Computed values

GGA-PBEsol run on Mg(NO3)2 (Pa-3) finished: ρ_calc = 2.27 g cm⁻³, energy relative to the most stable decomposition products = -151 meV/atom; vs lab value: density 2.3 g/cm³ (cubic, approximate)
r2SCAN meta-GGA run on Sc6Ni13Pt3Si7 (R3m, No. 160) finished: ρ_calc = 7.91 g cm⁻³, energy relative to the most stable decomposition products = 26 meV/atom, cohesive energy of the solid = 5.45 eV atom⁻¹, density of states at the Fermi level = 0.65 per eV per atom
r2SCAN meta-GGA run on CaCo2Pt2 (I4/mmm, No. 139) finished: ρ_calc = 10.48 g cm⁻³, energy relative to the most stable decomposition products = 360 meV/atom, cohesive energy of the solid = 4.83 eV atom⁻¹, density of states at the Fermi level = 0.80 per eV per atom
r2SCAN meta-GGA run on TaW2Pt2 (P4/mmm, No. 123) finished: ρ_calc = 19.42 g cm⁻³, energy relative to the most stable decomposition products = 190 meV/atom, cohesive energy of the solid = 7.35 eV atom⁻¹, density of states at the Fermi level = 0.75 per eV per atom
r2SCAN+rVV10 run on RbPt2IrSe6 (P-31m, No. 162) finished: ρ_calc = 6.62 g cm⁻³, energy relative to the most stable decomposition products = 0 meV/atom, cohesive energy of the solid = 4.28 eV atom⁻¹
r2SCAN+U run on Ca4Ni4CrO3(PO4)(P2O7)3 (P1, No. 1) finished: ρ_calc = 3.64 g cm⁻³, energy relative to the most stable decomposition products = 33 meV/atom
r2SCAN+rVV10 run on PdCd4 (I4/m, No. 87) finished: ρ_calc = 9.91 g cm⁻³, energy relative to the most stable decomposition products = 30 meV/atom, cohesive energy of the solid = 2.16 eV atom⁻¹, density of states at the Fermi level = 0.24 per eV per atom
r2SCAN meta-GGA run on Mg2RuIrSi2 (P-4m2, No. 115) finished: ρ_calc = 6.66 g cm⁻³, energy relative to the most stable decomposition products = 38 meV/atom, cohesive energy of the solid = 4.97 eV atom⁻¹, density of states at the Fermi level = 0.22 per eV per atom
r2SCAN meta-GGA run on Cr3Mo2O12 (Pbcn, No. 60) finished: ρ_calc = 3.44 g cm⁻³, energy relative to the most stable decomposition products = 4 meV/atom, cohesive energy of the solid = 5.41 eV atom⁻¹
GGA-PBEsol run on SrCa3 (Pm-3m, No. 221) finished: ρ_calc = 2.00 g cm⁻³, density of states at the Fermi level = 1.41 per eV per atom
r2SCAN0 run on Er6MnAl5O18 (P-1, No. 2) finished: ρ_calc = 8.19 g cm⁻³, energy relative to the most stable decomposition products = 17 meV/atom
r2SCAN meta-GGA run on Zr4TiAgIn2 (I4/mcm) finished: ρ_calc = 7.23 g cm⁻³, energy relative to the most stable decomposition products = 58 meV/atom, cohesive energy of the solid = 4.61 eV atom⁻¹, density of states at the Fermi level = 0.64 per eV per atom